crystal  space group  case  theory  remark  result
rutile (TiO2)  -  vanadium-on-Ti substitution, charge 0, spin 1/2, about C2v symmetry, nucleus: O with 3 Ti at 1.93 to 2.00 Å, 5.45 Å from the atom with the most spin, mean of 4 alike  PBEsol on HSE06 geometries  its structure isn't quite that of the measured centre  a_iso(¹⁷O) -1.45 MHz; anisotropic ¹⁷O hyperfine coupling constant b (A∥ = a + 2b) 0.03 MHz; Voronoi spin population of the atom 0.000 electrons
O2 on CO/Rh(111) at a precoverage of 9.9 CO/nm²  -  slab cell with a surface area of 1.01 nm²  optB88-vdW//rev-vdW-DF2  the same calculation in rev-vdW-DF2 missed its lab check on clean surfaces; an adsorbed state may be short-lived  shift in adsorption energy vs. the clean surface (positive if weaker) 0.63 eV
bare Ru(0001)  -  surface Ru atom (bonded to 9 Ru, and to Cl and W of the adsorbate; 0.1 Å above the adsorbate-free surface's top heavy atom; one of 2 alike) beside reacted WCl6 (split into Cl4W (on Ru) and 2 × Cl (on Ru)), coverage 0.99 per nm²  r2SCAN on r2SCAN+rVV10 geometries  other products may be lower  Ru Bader charge (ground state) 0.01 e; final-state partial charge on Ru from Bader analysis, including the charge of the core hole -0.27 e; highest minus lowest initial-state Ru 3d5/2 core-level shift (CLS) among like atoms 0.06 eV
TaN  Fm-3m, cubic  freestanding 0.44-nm-thick (100)-oriented thin film, number of atomic layers: 2, T: 300 K, transport axis: [011]  r²SCAN  not checked against measurements  width-normalised ballistic conductance for a chemical potential shift of -0.2 eV 9.56 G₀/nm; width-normalised ballistic conductance for a chemical potential shift of -0.1 eV 9.92 G₀/nm; width-normalised ballistic conductance for a chemical potential shift of +0.1 eV 10.7 G₀/nm; width-normalised ballistic conductance for a chemical potential shift of +0.2 eV 10.8 G₀/nm